{"compound": "Nb₂Ta₆Ti", "space_group": "No. 164", "method": "the Boltzmann equation for a metal (on r2SCAN's electron-phonon coupling, with PBEsol's spin-orbit correction)", "conduction-electron mean free path at 300 K calculated with r2SCAN plus any correction for spin-orbit interaction [nm]": 1.7, "intrinsic (phonon-limited) resistivity ρ at 300 K [uOhm cm]": 62.41, "r2SCAN square-wire resistivity ρ (w = 8 nm, T = 300 K, any SOC correction included) [uOhm cm]": 66.2, "electron transport relaxation time τ_tr at 300 K (Drude model, r2SCAN, incl. any SOC correction) [fs]": 3.9, "resistivity along the most resistive direction divided by that along the least resistive (r²SCAN, any spin-orbit correction included)": 1.31, "r2SCAN electron-phonon resistivity at 300 K in the lowest-resistivity direction, including any SOC correction [uOhm cm]": 57.51}
{"compound": "CaN₂Ta", "space_group": "No. 166", "method": "the Boltzmann equation for a metal (on r2SCAN's electron-phonon coupling, with PBEsol's spin-orbit correction)", "conduction-electron mean free path at 300 K calculated with r2SCAN plus any correction for spin-orbit interaction [nm]": 1.8, "intrinsic (phonon-limited) resistivity ρ at 300 K [uOhm cm]": 65.46, "r2SCAN square-wire resistivity ρ (w = 8 nm, T = 300 K, any SOC correction included) [uOhm cm]": 65.4, "electron transport relaxation time τ_tr at 300 K (Drude model, r2SCAN, incl. any SOC correction) [fs]": 2.6, "resistivity along the most resistive direction divided by that along the least resistive (r²SCAN, any spin-orbit correction included)": 1.84, "r2SCAN electron-phonon resistivity at 300 K in the lowest-resistivity direction, including any SOC correction [uOhm cm]": 55.52}
{"compound": "N₄Sc₄Zr", "space_group": "No. 87", "method": "phonons alone in r2SCAN, at 300 K", "conduction-electron mean free path at 300 K calculated with r2SCAN plus any correction for spin-orbit interaction [nm]": 8.7, "ρ_ph(300 K) from r2SCAN with any SOC correction [uOhm cm]": 27.09}
{"compound": "CNb₂Sn MAX phase", "method": "the Boltzmann equation for a metal (on r2SCAN's electron-phonon coupling, with PBEsol's spin-orbit correction)", "conduction-electron mean free path at 300 K calculated with r2SCAN plus any correction for spin-orbit interaction [nm]": 6.8, "ρ_ph(300 K) from r2SCAN with any SOC correction [uOhm cm]": 18.06, "r2SCAN square-wire resistivity ρ (w = 8 nm, T = 300 K, any SOC correction included) [uOhm cm]": 23.7, "electron transport relaxation time τ_tr at 300 K (Drude model, r2SCAN, incl. any SOC correction) [fs]": 9.2, "electrical resistivity anisotropy ratio (max/min)": 2.24, "smallest principal value of the phonon-limited resistivity tensor at 300 K [uOhm cm]": 14.73}